Calculated properties

When CsCl-type BrTl is calculated with PBE0, the frequency of the highest optical mode at Γ with LO–TO splitting is 106 cm-1 and the wavenumber of the LO mode at the zone centre is 106 cm-1. In the lab, it shows a zone-centre LO phonon of 101 cm⁻¹ (infrared reflectivity oscillator fit).
We ran r2SCANh on chalcopyrite CdP₂Si and found that its frequency of the highest optical mode at Γ with LO–TO splitting is 513 cm-1.
When CrBr3 [R-3] is calculated with r2SCAN+U+rVV10 (remark: with HSE06's ε∞), the frequency of the highest optical mode at Γ with LO–TO splitting is 315 cm-1.
When sulvanite Cu₃S₄V [P-43m] is calculated with revPBE+D3, the frequency of the highest optical mode at Γ with LO–TO splitting is 446 cm-1.
We ran revPBE on B3 AlP and found that its frequency of the highest optical mode at Γ with LO–TO splitting is 479 cm-1 and its wavenumber of the LO mode at the zone centre is 479 cm-1. Experiment gives it a zone-centre LO phonon of 62.1 meV (zincblende).
We ran r2SCAN+D4 on nine-layer rhombohedral BaO₃Ru (remark: the same as without the splitting, since it is a metal in r²SCAN+D4) and found that its frequency of the highest optical mode at Γ with LO–TO splitting is 642 cm-1.
When MnWO4 [P2/c] is calculated with PBEsol, harmonic, on the crystal relaxed again in that, the frequency of the highest optical mode at Γ with LO–TO splitting is 784 cm-1.
When tetragonal Na₃PS₄ [P-42₁c] is calculated with r2SCANh, the frequency of the highest optical mode at Γ with LO–TO splitting is 574 cm-1.
We ran PBE0 on rock-salt RbI [Fm-3m] and found that its frequency of the highest optical mode at Γ with LO–TO splitting is 97.1 cm-1 and its wavenumber of the LO mode at the zone centre is 97.1 cm-1. As measured, RbI (Fm-3m) has a zone-centre LO phonon of 103 cm⁻¹ (infrared reflectivity oscillator fit).
When zinc-blende CuCl [F-43m] is calculated with revPBE, the frequency of the highest optical mode at Γ with LO–TO splitting is 161 cm-1 and the wavenumber of the LO mode at the zone centre is 161 cm-1. Experimentally, CuCl (F-43m) has a zone-centre LO phonon of 202 cm⁻¹ (γ).
We ran PBE+D3 on monoclinic F₆K₃Y and found that its frequency of the highest optical mode at Γ with LO–TO splitting is 455 cm-1.
We ran SCAN on rock salt AgF (remark: the same as without the splitting, since it is a metal in SCAN) and found that its frequency of the highest optical mode at Γ with LO–TO splitting is 192 cm-1. As measured, AgF (Fm-3m) has a zone-centre LO phonon of 9.6 THz (NaCl structure).
We ran optB88-vdW on As₃Sn₄ [R-3m] (remark: the same as without the splitting, since it is a metal in optB88-vdW) and found that its frequency of the highest optical mode at Γ with LO–TO splitting is 163 cm-1.
When InTe [Fm-3m] is calculated with vdW-DF2 (remark: the same as without the splitting, since it is a metal in vdW-DF2), the frequency of the highest optical mode at Γ with LO–TO splitting is 53.0 cm-1.
We ran PBE0 on zinc blende SZn and found that its frequency of the highest optical mode at Γ with LO–TO splitting is 347 cm-1 and its wavenumber of the LO mode at the zone centre is 347 cm-1. Experimentally, it has a zone-centre LO phonon of 43.2 meV (zincblende, single crystal, 300 K, inelastic neutron scattering).
We ran rev-vdW-DF2 on PtSe₂ [P-3m1] (remark: the same as without the splitting, since it is a metal in rev-vdW-DF2) and found that its frequency of the highest optical mode at Γ with LO–TO splitting is 213 cm-1.
When rock salt LaS is calculated with PBE+D3 (remark: the same as without the splitting, since it is a metal in PBE+D3), the frequency of the highest optical mode at Γ with LO–TO splitting is 267 cm-1.
We ran r2SCAN, harmonic on α-KHF2 [I4/mcm] and found that its frequency of the highest optical mode at Γ with LO–TO splitting is 1698 cm-1.
When S₃Zr [P2₁/m] is calculated with PBE+D3, the frequency of the highest optical mode at Γ with LO–TO splitting is 514 cm-1.
When brucite H₂MgO₂ is calculated with PBEsol, harmonic, on the crystal relaxed again in that, the frequency of the highest optical mode at Γ with LO–TO splitting is 3701 cm-1.
We ran vdW-DF2 on tenorite (CuO) (remark: the same as without the splitting, since it is a metal in vdW-DF2) and found that its frequency of the highest optical mode at Γ with LO–TO splitting is 490 cm-1.
When pretulite (O₄PSc) is calculated with HSE06+D3, the frequency of the highest optical mode at Γ with LO–TO splitting is 1240 cm-1.
We ran B3LYP on 2H-Se₂W [P6₃/mmc] (remark: it relaxed far from the starting structure) and found that its frequency of the highest optical mode at Γ with LO–TO splitting is 302 cm-1.
When SSiZr [P4/nmm] is calculated with rVV10 (remark: the same as without the splitting, since it is a metal in rVV10), the frequency of the highest optical mode at Γ with LO–TO splitting is 334 cm-1.